[r²SCAN+D3(BJ)] CsGeO6Cl (space group P312), +1.6% uniaxial strain along [11-20]: me* = 0.71 m_0
[r²SCAN+D3(BJ)] Hf3TiS2Se6 (space group P3m1, trigonal) (remark: doubtful): me* = 0.36 m_0
[r²SCAN+D3(BJ)] C8H6N2S6 (space group P21/c, monoclinic), at 1.5 GPa: me* = 0.51 m_0
[r²SCAN] Cd3Be5S4Se4 (space group P3m1, trigonal): me* = 0.30 m_0
[r²SCAN-L] Mg3ZnPb2S4Se2 (space group P1, triclinic): me* = 0.63 m_0
[SCAN] Mg2P2O7 (space group P21/c, monoclinic): me* = 0.46 m_0
[r²SCAN+SOC] Li2Al2SiS6 (space group Cc), on the lattice of Li2Ga2SiS6: me* = 0.42 m_0
[LDA] Cs2Hg2Br2I3Cl (space group Pm), +1.6% uniaxial strain along [001], other dimensions held (remark: doubtful: the cell may not be fully relaxed): me* = 0.38 m_0
[LDA] SrSnHf2O6 (space group R3, rhombohedral): me* = 1.16 m_0
[LDA] SrPtH4 (space group Immm, orthorhombic), +1.12% shear, axes [001] and [100]: me* = 0.25 m_0
[GLLB-SC] As2Se3 (space group C2/m), at 1.5 GPa: me* = 0.16 m_0 [lab value: As2Se3 (phase not stated) at ambient pressure: electron mass 0.36 m_e]
[TPSS] Rb3Cl2Br (space group P-3m1): me* = 0.42 m_0
[GGA-PBEsol] Ga5Al3As8 (space group R3m, rhombohedral), +1% uniaxial strain parallel to [11-20]: me* = 0.05 m_0
[GGA-PBEsol] SrB2S4 (space group R-3, rhombohedral), +1% biaxial strain parallel to (0001): me* = 1.22 m_0
[MGGAC] CS2 (space group Pnma, orthorhombic) (remark: doubtful): me* = 1.72 m_0
[r²SCAN] Y6ScGaN8 (space group P2/m, monoclinic), +3% biaxial strain parallel to (001) (remark: doubtful): me* = 0.27 m_0
[r²SCAN+D3(BJ)] C6H10S2 (space group P21/c, monoclinic), -0.75% biaxial strain parallel to (001) (remark: doubtful): me* = 0.80 m_0
[WC] Pb2CaB6O12 (space group R-3): me* = 1.96 m_0
[rev-vdW-DF2] BClBrI (space group P21/m, monoclinic): me* = 1.91 m_0
[BLYP] YSO (space group P1) (remark: doubtful): me* = 1.20 m_0
[MS2] BiSbTe3, isolated sheet, uniaxial strain of +4% parallel to the shortest primitive vector: me* = 0.10 m_0
[LMBJ] SrSnO3 (space group Imma, orthorhombic), +1% biaxial strain parallel to (100): me* = 0.37 m_0
[r²SCAN+D3(BJ)] C7H5BrS2 (space group P21, monoclinic) (remark: doubtful): me* = 3.40 m_0
[LDA] CSe2 (space group Cmce, orthorhombic), at 3 GPa: me* = 0.72 m_0